Formula, Case, Method, Remark, Arrhenius activation energy of the reaction from the adsorbed state (250 °C) [eV], Log10 of the rate constant of the reaction from the adsorbed state in s⁻¹ (250 °C), Log10 of the reverse rate constant in s⁻¹ (250 °C), Log10 of the reaction probability per collision (250 °C)
"methylated amorphous SiO2 (a model of SiOCH), with 2.8 Si-CH3 and 1.4 OH per nm²", "reaction OH* + benzotriazole → C6H4N3* + H2O, 1.45 nm² cell, gas at 10 Pa", transition-state theory on optB88-vdW//r2SCAN+rVV10, r2SCAN+rVV10 missed its lab check on sticking probabilities; one patch of a glass that a learned potential made; the slab may have a lower form, 1.41, -2.0, 6.0, -10.5